First-principles data

DFT-r2SCAN predicts that Fe$_{2}$Ge$_{3}$ (P-4c2, tetragonal) has a crystallographic density D$_{x}$ of 7.82 g/cm^3, an E$_{compound}$ − E$_{competing}$ phases of 144 meV atom⁻¹ and a cohesive energy of 4.09 eV atom⁻¹.
DFT-r2SCAN predicts that Fe$_{6}$Ga$_{2}$GeAsTe$_{6}$ (P3m1, trigonal) (remark: the magnetic order is undecided) has a maximum local moment m$_{max}$ of 2.91 Bohr magnetons, a saturation magnetization of 0.45 T, an absolute value of the spin polarization at E$_{F}$ of 11 % and a magnetic energy difference ΔE = E$_{other}$ − E$_{FM}$ (lowest-energy other order) of 0.0 meV per magnetic atom.
r²SCAN+rVV10 predicts that chalcopyrite CdSnAs$_{2}$ has a magnetization M of 0.0 Bohr magnetons per atom.
PBEsol, for the best-conducting or the mean polarisation gives CaY$_{3}$Te$_{4}$ (Pm-3m, cubic) (wavelength: 555, thickness: 200) (remark: above a zero of ε1 at 1.81 eV that is too damped to count) an E$_{pl}$ of the lowest plasmon mode (best-conducting or average polarization) of 15.30 eV.
r²SCAN+rVV10 predicts that Li$_{3}$TaTe$_{4}$ (P-43m, cubic) has an atomic volume of 35 A^3/atom.
DFT-r2SCAN gives K$_{2}$LiSi$_{4}$As$_{5}$Te$_{2}$ (Cmc2$_{1}$, orthorhombic) a crystallographic density D$_{x}$ of 3.63 g/cm^3, an E$_{compound}$ − E$_{competing}$ phases of 89 meV atom⁻¹ and a cohesive energy of 3.34 eV atom⁻¹.
DFT-r2SCAN predicts that Rh$_{2}$MnPb (Fm-3m, cubic) has a shear modulus G of 51 GPa and a Young's modulus E of 140 GPa.
r²SCAN+rVV10 predicts that AgCuHgGeSe4 (I-4) has a calculated bandgap of 0.0 eV.
DFT-r2SCAN predicts that MgPdCu$_{3}$Bi (R3m, rhombohedral) has a magnetization M of 0.0 Bohr magnetons per atom.
DFT-r2SCAN gives VF2 (Pbca) a magnetization M of 0.0 Bohr magnetons per atom.
DFT-r2SCAN gives the (110) surface of Zn2Sn2AsP3 (C2) (remark: may be polar) a surface energy σ of 0.9 J m-2.
r²SCAN+rVV10 predicts that Pr$_{2}$OCl$_{3}$ (C2/m, monoclinic) (remark: 4f levels left out) has a calculated bandgap of 1.4 eV.
r²SCANh predicts that α-Mg$_{2}$C$_{3}$ has a ΔE$_{f}$ of 0.1 eV atom⁻¹. Experimentally, it has a formation enthalpy of 79.5 kJ/mol, or 0.165 eV/atom (298 K).
DFT-r2SCAN gives AgCdAlTe$_{3}$ (C222$_{1}$, orthorhombic) a compression modulus of 44 GPa.
derived from AMSET without the carriers' screening of phonons (r²SCAN's bands fitted to HSE06's, with spin-orbit coupling), and from the phonons' Boltzmann equation (r²SCAN) predicts that Cu$_{3}$Au$_{3}$Ta$_{2}$Se$_{8}$ (R3m, rhombohedral) (temperature: 600, bands: hse06, carriers: holes, doping: 19) has a peak p-type ZT at 600 K with the lattice thermal conductivity scaled from 300 K of 2.87.
DFT-r2SCAN predicts that BeHfO$_{3}$ (R-3c, rhombohedral) (temperature: 300) has a r2SCAN BTE lattice thermal conductivity along c at room temperature of 19.11 W/m·K and a r2SCAN-calculated κ$_{ph}$/CLTE at room temperature of 7.02 MW/m.